DFT results

Meep, on r2SCAN+rVV10 predicts that Ag2Sn2Te3 (P21/c) has an extinction ratio of the wire-grid polariser at a wavelength of 248 nm of 20.9 dB and a wire-grid polarizer transmittance at 248 nm of 44 %. r2SCAN+rVV10 predicts that Pb₄Zr₃TeO₁₃ (#160) has a formation energy of -2.38 eV atom⁻¹. r2SCANh predicts that Cu₂MgSiS₄ (#31) has a formation energy of -0.89 eV atom⁻¹. r²SCAN gives InGaTe₃ (#9) a total magnetic moment per atom of 0.00 μB per atom. r2SCAN+rVV10 predicts that Mg₃CdTe₄ (#215) has a calculated E_P at the smallest direct gap of 10.29 eV. HSE06 with independent particles, at long wavelengths predicts that Rb₂NaMnF₆ (#139) has a long-wavelength birefringence in the independent-particle approximation with HSE06 bands of 0.043 and a static refractive index (HSE06, independent-particle approximation) of 1.46. rev-vdW-DF2 predicts that alpha-SnSe (#62) has a formation energy of -0.47 eV atom⁻¹. When it is measured, the formation enthalpy is -88.7 kJ/mol (298.15 K). r²SCAN predicts that MgAl₂O₄ (#74) has an ion-clamped dielectric constant (r²SCAN) of 2.97. In the lab, MgAl2O4 (Fd-3m) shows an electronic permittivity of 2.96 (square of refractive index). HSE predicts that Na₃Ti₂Si₂O₈(PO₄) (#9) has a total magnetic moment per atom of 0.00 μB per atom. r²SCAN gives Sc₂Pt₃Al₅ (#36) a mean atomic volume of 16.9 Å3/atom. r2SCAN+U predicts that Zn2CoV2O8 (Cmce) has a bulk modulus B of 133 GPa. r²SCAN predicts that a (100)-oriented Fe₆RhSi surface (#123) has a surface energy per unit area of 2.18 J/m^2.